Compound; System; Method; Remark; Result
Nb(CH₃)₃Cl₂ + Si₂H₆ → NbH(CH₃)₃Cl + SiH₃SiH₂Cl (gas-phase ligand exchange); -; ωB97X-D3(BJ); -; "activation entropy at 298 K and 1 bar (from separated reactants, singlet path) -171.7 J/(mol K); zero-point contribution to the activation enthalpy (from separated reactants, singlet path) 9.2 kJ/mol"
protolytic elimination of HCl from SiCl(CH₃)₃ + CH₃OH to form Si(CH₃)₃(OCH₃) in the gas phase; -; ωB97X-D3(BJ); -; "activation entropy at 298 K and 1 bar (from separated reactants, singlet path) -165.6 J/(mol K); zero-point contribution to the activation enthalpy (from separated reactants, singlet path) 8.0 kJ/mol"
the gas-phase reaction Hf(CH3O)(MeCp)2(CH3) + cyclo[NHSiH2NHSiH2] → Hf(cyclo[NSiH2NHSiH2])(CH3O)(MeCp)2 + CH4; "second reactant: a molecular model of a silazane ring of two Si; surface modeled: silicon nitride"; ωB97X-D3(BJ); a structure keeps a stray imaginary mode; "activation entropy at 298 K and 1 bar (from separated reactants, singlet path) -205.4 J/(mol K); zero-point contribution to the activation enthalpy (from separated reactants, singlet path) -1.9 kJ/mol"
gas-phase abstraction from Cu(dmap)2 by atomic H to form Cu(CH₃N(CH₃)CHCH(CH₃)O)(dmap) and H₂; dmap: 1-dimethylamino-2-propoxide; ωB97X-D3(BJ); -; "activation entropy at 298 K and 1 bar (from separated reactants, singlet path) -83.1 J/(mol K); zero-point contribution to the activation enthalpy (from separated reactants, singlet path) -3.4 kJ/mol"
gas-phase abstraction reaction of H atoms with BBr₃ to give BBr₂ and HBr; -; ωB97X-D3(BJ); -; "activation entropy at 298 K and 1 bar (from separated reactants, doublet path) -83.4 J/(mol K); zero-point contribution to the activation enthalpy (from separated reactants, doublet path) 8.0 kJ/mol"
gas-phase protolysis WH2Cp2 + CH3OH → WH(CH3O)Cp2 + H2; -; ωB97X-D3(BJ); -; "activation entropy at 298 K and 1 bar (from separated reactants, singlet path) -155.6 J/(mol K); zero-point contribution to the activation enthalpy (from separated reactants, singlet path) -12.6 kJ/mol"
gas-phase abstraction reaction of H atoms with AlF₃ to give AlF₂ and HF; -; ωB97X-D3(BJ); -; "activation entropy at 298 K and 1 bar (from separated reactants, doublet path) -84.1 J/(mol K); zero-point contribution to the activation enthalpy (from separated reactants, doublet path) 10.1 kJ/mol"
gas-phase reaction Si(CH3)3(OCH3) + Si(O)(OSiH3)3 → Si(CH2)(CH3)2(OCH3) + Si(OH)(OSiH3)3; "second reactant: a molecular model of a non-bridging oxygen, which is an Si-O radical; surface modeled: silica"; ωB97X-D3(BJ); -; "activation entropy at 298 K and 1 bar (from separated reactants, doublet path) -232.2 J/(mol K); zero-point contribution to the activation enthalpy (from separated reactants, doublet path) -1.9 kJ/mol"
gas-phase reaction HfI4 + SiH(NH2)3 → HfHI3 + SiI(NH2)3; "second reactant: a molecular model of a hydride on nitride; surface modeled: silicon nitride"; ωB97X-D3(BJ); another of the model's groups binds in the highest saddle, which may lie too low; "activation entropy at 298 K and 1 bar (from separated reactants, singlet path) -189.5 J/(mol K); zero-point contribution to the activation enthalpy (from separated reactants, singlet path) 5.6 kJ/mol"
NbBr₅ + SiH₂Cl₂ → NbBr₄Cl + SiH₂BrCl (gas-phase ligand exchange); -; ωB97X-D3(BJ); -; "activation entropy at 298 K and 1 bar (from separated reactants, singlet path) -178.3 J/(mol K); zero-point contribution to the activation enthalpy (from separated reactants, singlet path) 2.9 kJ/mol"
gas-phase reaction Ru(chd)(CO)2 + Si(OH)(OSiH3)3 → RuH(OSi(OSiH3)3)(chd)(CO)2; "second reactant: a molecular model of a lone silanol; surface modeled: silica; chd: 1,3-cyclohexadiene"; ωB97X-D3(BJ); -; "activation entropy at 298 K and 1 bar (from separated reactants, singlet path) -227.5 J/(mol K); zero-point contribution to the activation enthalpy (from separated reactants, singlet path) -5.7 kJ/mol"
the gas-phase oxidative addition IrCl3 + HCl → IrHCl4; -; ωB97X-D3(BJ); -; "activation entropy at 298 K and 1 bar (from separated reactants, triplet path) -147.7 J/(mol K); zero-point contribution to the activation enthalpy (from separated reactants, triplet path) 1.3 kJ/mol"
SiCl(CH₃)₃ + AlH₃ → SiHCl(CH₃)₂ + AlH₂(CH₃) (gas-phase ligand exchange); -; ωB97X-D3(BJ); -; "activation entropy at 298 K and 1 bar (from separated reactants, singlet path) -152.1 J/(mol K); zero-point contribution to the activation enthalpy (from separated reactants, singlet path) 13.5 kJ/mol"
gas-phase protolysis Ni(tmeda)Cl2 + HI → Ni(tmeda)ClI + HCl; tmeda: tetramethylethylenediamine; ωB97X-D3(BJ); -; "activation entropy at 298 K and 1 bar (from separated reactants, triplet path) -159.3 J/(mol K); zero-point contribution to the activation enthalpy (from separated reactants, triplet path) -1.5 kJ/mol"
protolytic elimination of HBr from ScBr₃ + HCOOH to form Sc(HCOO)Br₂ in the gas phase; -; ωB97X-D3(BJ); -; "activation entropy at 298 K and 1 bar (from separated reactants, singlet path) -159.6 J/(mol K); zero-point contribution to the activation enthalpy (from separated reactants, singlet path) -10.9 kJ/mol"
gas-phase protolysis Ru(EtCp)2 + N2H4 → Ru(NH2NH)(EtCp) + EtCpH; EtCpH: 1-ethylcyclopentadiene; ωB97X-D3(BJ); -; "activation entropy at 298 K and 1 bar (from separated reactants, singlet path) -175.8 J/(mol K); zero-point contribution to the activation enthalpy (from separated reactants, singlet path) -10.4 kJ/mol"
the gas-phase reaction Ru(C6H6) + Si(NH2)4 → RuH(NHSi(NH2)3)(C6H6); "second reactant: a molecular model of an amino group; surface modeled: silicon nitride"; ωB97X-D3(BJ) (ωB97X-V for some structures); another of the model's groups binds in the highest saddle, which may lie too low; "activation entropy at 298 K and 1 bar (from separated reactants, triplet path) -137.3 J/(mol K); zero-point contribution to the activation enthalpy (from separated reactants, triplet path) -10.7 kJ/mol"
gas-phase addition of H₂ to RuO₄ to form RuH(O)₃(OH); -; ωB97X-D3(BJ); -; "activation entropy at 298 K and 1 bar (from separated reactants, singlet path) -100.6 J/(mol K); zero-point contribution to the activation enthalpy (from separated reactants, singlet path) 9.3 kJ/mol"
gas-phase abstraction Pt(MeCp)(CH3)3 + NH2 → Pt(MeCp)(CH2)(CH3)2 + NH3; -; ωB97X-D3(BJ); -; "activation entropy at 298 K and 1 bar (from separated reactants, doublet path) -156.8 J/(mol K); zero-point contribution to the activation enthalpy (from separated reactants, doublet path) -0.4 kJ/mol"
gas-phase protolysis Rh(C2H4)2(acac) + HCl → Rh(C2H4)2Cl + Hacac; Hacac: acetylacetone (enol), acac: acetylacetonate; ωB97X-D3(BJ); -; "activation entropy at 298 K and 1 bar (from separated reactants, singlet path) -138.0 J/(mol K); zero-point contribution to the activation enthalpy (from separated reactants, singlet path) -0.7 kJ/mol"
gas-phase addition of HCl to MoO₂Br₂ to form MoO(OH)Br₂Cl; -; ωB97X-D3(BJ); -; "activation entropy at 298 K and 1 bar (from separated reactants, singlet path) -146.2 J/(mol K); zero-point contribution to the activation enthalpy (from separated reactants, singlet path) 0.6 kJ/mol"
AlF₃ + SiH₂Cl₂ → AlClF₂ + SiH₂ClF (gas-phase ligand exchange); -; ωB97X-D3(BJ); -; "activation entropy at 298 K and 1 bar (from separated reactants, singlet path) -161.9 J/(mol K); zero-point contribution to the activation enthalpy (from separated reactants, singlet path) 4.5 kJ/mol"
the gas-phase ligand exchange SiH2Cl2 + SiH2I2 → SiHCl2I + SiH3I; -; ωB97X-D3(BJ); -; "activation entropy at 298 K and 1 bar (from separated reactants, singlet path) -164.8 J/(mol K); zero-point contribution to the activation enthalpy (from separated reactants, singlet path) 1.1 kJ/mol"
the gas-phase reaction HfI4 + cyclo[NHSiH2NHSiH2] → Hf(NHSiH2NHSiH2I)I3; "second reactant: a molecular model of a silazane ring of two Si; surface modeled: silicon nitride"; ωB97X-D3(BJ); a structure keeps a stray imaginary mode; "activation entropy at 298 K and 1 bar (from separated reactants, singlet path) -172.8 J/(mol K); zero-point contribution to the activation enthalpy (from separated reactants, singlet path) 6.5 kJ/mol"